At the MACE-MPA-0 (machine-learned potential) level, ordered Zn0.2Cd0.2Hg0.6S0.2Te0.8 [Cm, No. 8] shows a volume of 33 Å3/atom.
At the HSE06 level, Ti2FeB6 [R-3m] shows a volume of 8 Å3/atom.
According to MACE-MPA-0 (machine-learned potential), ordered Sn0.25Ge0.75 [P3m1, No. 156] (-3% uniaxial strain along [11-20]) has a volume of 26 Å3/atom.
According to MACE-MPA-0 (machine-learned potential), Hf3BN [R3m, No. 160] has a volume of 15 Å3/atom.